PBEsol gives substitutional palladium on the platinum site (PdPt) (site 1 of 2) in Al16Pt7Ti6 in Fm-3m (site fraction 1/7) a N(E) within ~0.4 eV of E_F of 0.352 states/eV per atom.
BLYP gives substitutional vanadium on the tantalum site in L12 Rh3Ta in Pm-3m (site fraction 1/8) a N(E) within ~0.4 eV of E_F of 0.656 states/eV per atom.
WC gives Ru6Pd in C2/m a N(E) within ~0.4 eV of E_F of 1.111 states/eV per atom.
BLYP predicts that a neutral vacant aluminum site (VAl) (site 5 of 7) in Al3Co in P-1 (32-atom supercell) has a N(E) within ~0.4 eV of E_F of 0.374 states/eV per atom.
SOGGA predicts that substitutional vanadium on the titanium site in Al16Rh7Ti6 in Fm-3m (site fraction 1/6) has a N(E) within ~0.4 eV of E_F of 0.500 states/eV per atom.
MS-PBEl gives neutral antisite tin on the hafnium sublattice (SnHf) in SnFe3Hf2 in P6_3/mmc (36-atom supercell) a N(E) within ~0.4 eV of E_F of 0.573 states/eV per atom, a spin polarization ratio near the Fermi energy of -9.25 %, a total spin magnetic moment of the cell of 27.66 Bohr magnetons and a largest atomic spin magnetic moment of 1.965 Bohr magnetons.
r2SCAN predicts that Pd2La2Mg in P4/mbm has a N(E) within ~0.4 eV of E_F of 0.665 states/eV per atom.
r2SCAN predicts that MoVNbSi in Ama2 has a N(E) within ~0.4 eV of E_F of 0.700 states/eV per atom, a G_VRH of 118.4 GPa, a Young's modulus E in the Hill approximation of 300.9 GPa, an excess enthalpy over a mechanical mixture of P42/mmc V2MoSi and P42/mmc Nb2MoSi of 15.41 meV atom⁻¹, a VRH Poisson's ratio of 0.271 and a longitudinal sound speed in the polycrystalline material of 7.037 km/s.
PBEsol predicts that a neutral vacant magnesium site (VMg) (14-fold site) in Zn2AgMg5 in Fmmm (32-atom supercell) has a N(E) within ~0.4 eV of E_F of 0.327 states/eV per atom.
AM05 gives Al4Co2TaTi in Pmm2 a N(E) within ~0.4 eV of E_F of 0.545 states/eV per atom.
HSE06 gives a neutral Ga-on-Ge antisite in Sc3RuGa3Ge2 in P31m (54-atom cell) a N(E) within ~0.4 eV of E_F of 0.202 states/eV per atom.
SOGGA predicts that substitutional mercury on the aluminum site (HgAl) (next to 5 Al, 4 Co and 1 Sc) in Al8Co4Sc in Immm (site fraction 1/16) has a N(E) within ~0.4 eV of E_F of 0.713 states/eV per atom.